{"compound": "Ru(0001), with a quarter layer of O in hcp hollows (2×2)", "system": "band of the antisymmetric C-H stretch of CH3 bonded to Ru (2 modes per cell) at the reacting site after the step InMe3 → InMe2* + Me*, in-plane cell area of 1.0 nm²", "method": "GGA-PBEsol", "remark": "another conformer than in r2SCAN+rVV10; the product may have lower forms", "mean length of the stretching bonds [Å]": 1.108}
{"compound": "alpha-cristobalite SiO2 (101) surface carrying 4.9 × 10¹⁴ single silanols/cm²", "system": "band of the O-H stretch of weakly hydrogen-bonded OH bonded to Si (the higher in wavenumber of 2 such; 2 modes per cell) at the reacting site before the step O-H* + Ir(EtCp)(cod) → O-Ir(cod)* + EtCpH (cod = 1,5-cyclooctadiene), in-plane cell area of 1.6 nm²", "method": "r²SCAN+rVV10", "mean length of the stretching bonds [Å]": 0.964, "Cartesian force constant between the bond's two atoms (along the bond) [eV/Å²]": 48.9, "hydrogen-bond length from H to O [Å]": 2.55}
{"compound": "β-Si3N4(0001) with 6.0 NH2 and 6.0 NH per nm²", "system": "band of the Si-N stretch of NH2 bonded to Si (mixed with the Si-N stretch of NH2 bonded to Hf and Si; 2 modes per cell) at the reacting site before the step N-HfCl2(NH2)* + NH3 → N-HfCl(NH2)2* + HCl (earlier: HfCl4 binds at N-H and loses Cl as HCl, then NH3 replaces the grafted group's Cl with NH2, releasing HCl), 1.5 nm² cell", "method": "GGA-PBEsol", "mean length of the stretching bonds [Å]": 1.745}
{"compound": "bare molybdenum (110) substrate", "system": "band of the antisymmetric Mo-C stretch of C bonded to three Mo and O (mixed with the skeletal bend at C bonded to three Mo and O; one mode per cell) at the reacting site after the step W(CO)6 → W(CO)5* + CO*, in-plane cell area of 1.1 nm²", "method": "rev-vdW-DF2", "remark": "the product may have lower forms", "mean length of the stretching bonds [Å]": 2.313}